DFT results

| Compound | Space group | Case | Theory | Remark | Result |
|---|---|---|---|---|---|
| Mo3Al2C | P4132 | r2SCAN structure | PBEsol + Boltzmann transport with a constant mean free path | the same calculation in r2SCAN missed its lab check | ordinary weak-field Hall coefficient at 295 K (negative if electron-like) 7.20 ×10⁻¹⁰ m³/C |
| L12-ordered CuAu3 | - | DFT-r2SCAN optimised crystal structure | PBEsol + Boltzmann transport with a constant mean free path | the same calculation in r2SCAN missed its lab check | ordinary weak-field Hall coefficient at 295 K (negative if electron-like) -0.671 ×10⁻¹⁰ m³/C |
| SnMo6S8 | R-3 | DFT-r2SCAN optimised crystal structure | HSE06 + Boltzmann transport with a constant mean free path | the same calculation in r2SCAN missed its lab check; the mean Hall coefficient's sign depends on the scattering that is assumed | ordinary weak-field Hall coefficient at 295 K (negative if electron-like) (field along a) 5.08 ×10⁻¹⁰ m³/C; ordinary weak-field Hall coefficient at 295 K (negative if electron-like) (field along c) 5.56 ×10⁻¹⁰ m³/C; ordinary weak-field Hall coefficient at 295 K (negative if electron-like) (averaged over directions) 5.24 ×10⁻¹⁰ m³/C |
| Y3Cu4Sn4 | Immm | r2SCAN-optimized geometry with lattice parameters a < b < c | r2SCAN + Boltzmann transport with a constant relaxation time | this method missed its lab check on Hall coefficients for a constant mean free path; so anisotropic that a polycrystal's value can lie far from the mean | ordinary weak-field Hall coefficient at 295 K (negative if electron-like) (field along a) 5.68 ×10⁻¹⁰ m³/C; ordinary weak-field Hall coefficient at 295 K (negative if electron-like) (field along b) 1.05 ×10⁻¹⁰ m³/C; ordinary weak-field Hall coefficient at 295 K (negative if electron-like) (field along c) 12.8 ×10⁻¹⁰ m³/C; ordinary weak-field Hall coefficient at 295 K (negative if electron-like) (averaged over directions) 6.51 ×10⁻¹⁰ m³/C |
| PtSn4 | Ccce | crystal structure from r2SCAN, cell edges c, a, b in order of increasing length | HSE06 + Boltzmann transport with a constant mean free path | the same calculation in r2SCAN missed its lab check; a component's sign depends on the scattering that is assumed | ordinary weak-field Hall coefficient at 295 K (negative if electron-like) (field along a) -4.34 ×10⁻¹⁰ m³/C; ordinary weak-field Hall coefficient at 295 K (negative if electron-like) (field along b) 8.50 ×10⁻¹⁰ m³/C; ordinary weak-field Hall coefficient at 295 K (negative if electron-like) (field along c) 3.81 ×10⁻¹⁰ m³/C; ordinary weak-field Hall coefficient at 295 K (negative if electron-like) (averaged over directions) 2.65 ×10⁻¹⁰ m³/C |
| LuAgSn | P63mc | DFT-r2SCAN optimised crystal structure | r2SCAN + Boltzmann transport with a constant relaxation time | this method missed its lab check on Hall coefficients for a constant mean free path; the mean Hall coefficient's sign depends on the scattering that is assumed; so anisotropic that a polycrystal's value can lie far from the mean | ordinary weak-field Hall coefficient at 295 K (negative if electron-like) (field along a) 16.1 ×10⁻¹⁰ m³/C; ordinary weak-field Hall coefficient at 295 K (negative if electron-like) (field along c) 28.8 ×10⁻¹⁰ m³/C; ordinary weak-field Hall coefficient at 295 K (negative if electron-like) (averaged over directions) 20.3 ×10⁻¹⁰ m³/C |
| MnP-type iridium monosilicide | - | r2SCAN-relaxed structure, b < a < c | r2SCAN + spin-orbit coupling + Boltzmann transport with a constant relaxation time | the same calculation in r2SCAN missed its lab check on Hall coefficients for a constant mean free path; the lattice has imaginary phonons at 295 K in one or more functionals; so anisotropic that a polycrystal's value can lie far from the mean | ordinary weak-field Hall coefficient at 295 K (negative if electron-like) (field along a) 5.28 ×10⁻¹⁰ m³/C; ordinary weak-field Hall coefficient at 295 K (negative if electron-like) (field along b) 6.35 ×10⁻¹⁰ m³/C; ordinary weak-field Hall coefficient at 295 K (negative if electron-like) (field along c) 3.31 ×10⁻¹⁰ m³/C; ordinary weak-field Hall coefficient at 295 K (negative if electron-like) (averaged over directions) 4.98 ×10⁻¹⁰ m³/C |
| LaRuSi3 | I4mm | r2SCAN structure | PBEsol + Boltzmann transport with a constant relaxation time | the same calculation in r2SCAN missed its lab check on Hall coefficients for a constant mean free path | ordinary weak-field Hall coefficient at 295 K (negative if electron-like) (field along a) 1.08 ×10⁻¹⁰ m³/C; ordinary weak-field Hall coefficient at 295 K (negative if electron-like) (field along c) 1.91 ×10⁻¹⁰ m³/C; ordinary weak-field Hall coefficient at 295 K (negative if electron-like) (averaged over directions) 1.35 ×10⁻¹⁰ m³/C |
| alpha-ZrPt | - | r2SCAN-relaxed structure, a < c < b | r2SCAN + spin-orbit coupling + Boltzmann transport with a constant relaxation time | the same calculation in r2SCAN missed its lab check on Hall coefficients for a constant mean free path; the lattice has imaginary phonons at 295 K in one or more functionals | ordinary weak-field Hall coefficient at 295 K (negative if electron-like) (field along a) -4.18 ×10⁻¹⁰ m³/C; ordinary weak-field Hall coefficient at 295 K (negative if electron-like) (field along b) -0.238 ×10⁻¹⁰ m³/C; ordinary weak-field Hall coefficient at 295 K (negative if electron-like) (field along c) -2.58 ×10⁻¹⁰ m³/C; ordinary weak-field Hall coefficient at 295 K (negative if electron-like) (averaged over directions) -2.33 ×10⁻¹⁰ m³/C |
| rhodium triphosphide | Im-3 | DFT-r2SCAN optimised crystal structure | PBEsol + Boltzmann transport with a constant mean free path | the same calculation in r2SCAN missed its lab check; its Fermi surface is small, so slight doping could change this greatly; the mean Hall coefficient's sign depends on the scattering that is assumed | ordinary weak-field Hall coefficient at 295 K (negative if electron-like) -53.6 ×10⁻¹⁰ m³/C |
| ReBe2 | P63/mmc | r2SCAN structure | r2SCAN + Boltzmann transport with a constant relaxation time | this method missed its lab check on Hall coefficients for a constant mean free path | ordinary weak-field Hall coefficient at 295 K (negative if electron-like) (field along a) 0.130 ×10⁻¹⁰ m³/C; ordinary weak-field Hall coefficient at 295 K (negative if electron-like) (field along c) -2.27 ×10⁻¹⁰ m³/C; ordinary weak-field Hall coefficient at 295 K (negative if electron-like) (averaged over directions) -0.671 ×10⁻¹⁰ m³/C |
| TaNi2Te3 | P21/m | r2SCAN-relaxed structure, b < a < c | LAK + Boltzmann transport with a constant mean free path | the same calculation in r2SCAN missed its lab check; without dispersion, so weakly bound layers or chains may lie too far apart; the mean Hall coefficient's sign depends on the scattering that is assumed; so anisotropic that a polycrystal's value can lie far from the mean; numerically unsure, as it hardly conducts in one direction | ordinary weak-field Hall coefficient at 295 K (negative if electron-like) (averaged over directions) 9.37 ×10⁻¹⁰ m³/C |